Formula, Space group, System, Method, Result
TaHf5CN5, P3m1, -, LDA, density of states within about 0.4 eV of the Fermi level 0.271 states/eV per atom
W2Mo2Se3Te5, Pm, +0.5% uniaxial strain along [010], r2SCAN+rVV10, "density of states within about 0.4 eV of the Fermi level 0.264 states/eV per atom; energy relative to the unstrained cell 0.223 meV/atom; uniaxial stress, positive in tension 0.551 GPa"